Calculations on RuCo4Hf [F-43m] with r2SCAN meta-GGA yield a real permittivity ε′ at 633 nm of -5.2 and a dielectric loss factor ε″ at 633 nm wavelength of 24.
With r2SCAN meta-GGA, we obtain for Cu3CaS3 [R-3] an elastic constant C11 of 126 GPa, an elastic constant C12 of 59.5 GPa, an elastic constant C13 of 42.1 GPa, an elastic constant C33 of 104 GPa, an elastic constant C44 of 26.3 GPa and an elastic constant C14 of 0.5 GPa.
With r2SCAN meta-GGA, we obtain for Ag2AsS2 [C2/m] an enthalpy of formation of -0.10 eV atom⁻¹.
With r²SCAN+U+rVV10 shifted to the HSE06 gap, we obtain for MnOHBr [P63mc] an ordinary refractive index at 589 nm of 1.94 and a refractive index n_c at 589 nm of 1.97.